According to MACE-MPA-0 (machine-learned potential), Sc2InGaO6 (R-3) (R-3 order with 0% unlike pairs) has an enthalpy of formation of -2.73 eV/atom.